DFT results

IrAl intermetallic (Pm-3m, #221), vacancy-assisted Cu migration, substitutional on the Ir site, paired with V_Ir; PBEsol on r2SCAN geometries (remark: the same calculation in r2SCAN missed its lab check; may not be converged with the cell's size; an upper bound); activation energy for diffusion with a frozen-in vacancy concentration 4.57 eV
Ti2CN (I41/amd, #141), vacancy-assisted Cr migration, ordered compound, not a random alloy, X_Ti–V_Ti pair (X = migrating atom); RPBE on r2SCAN geometries (remark: the same calculation in r2SCAN missed its lab check); activation energy for diffusion with a frozen-in vacancy concentration 3.72 eV
RuAl (Pm-3m), Ir migration by the vacancy mechanism, on Ru's site, paired with a vacancy of Ru; optB86b-vdW on r2SCAN geometries (remark: the same calculation in r2SCAN missed its lab check); activation energy for diffusion with a frozen-in vacancy concentration 2.47 eV
Mo3Si (trimolybdenum silicide) (Pm-3n, #223), vacancy-assisted Mn migration, substitutional on the Mo site, paired with V_Mo; RPBE on r2SCAN geometries (remark: the same calculation in r2SCAN missed its lab check; an upper bound); activation energy for diffusion with a frozen-in vacancy concentration 2.21 eV
NbC (columbium carbide) (Fm-3m, #225), vacancy-assisted Cd migration, substitutional on the Nb site, paired with V_Nb; r²SCAN (remark: this method missed its lab check; an upper bound); activation energy for diffusion with a frozen-in vacancy concentration 3.65 eV
VN (P-6m2), Ga migration by the vacancy mechanism, on V's site, paired with a vacancy of V; PBEsol on r2SCAN geometries (remark: the same calculation in r2SCAN missed its lab check; a structure wasn't relaxed in its final electronic state); activation energy for diffusion with a frozen-in vacancy concentration 2.21 eV
Ti3SiC2 (titanium carbosilicide) (P63/mmc, #194), vacancy-assisted Ge migration, substitutional on the Si site, paired with V_Si; r²SCAN (remark: this method missed its lab check); activation energy for diffusion with a frozen-in vacancy concentration 0.66 eV
NiSi2 (nickel disilicide) (Fm-3m, #225), vacancy-assisted Fe migration, substitutional on the Ni site, paired with V_Ni; optB86b-vdW on r2SCAN geometries (remark: the same calculation in r2SCAN missed its lab check); activation energy for diffusion with a frozen-in vacancy concentration 4.18 eV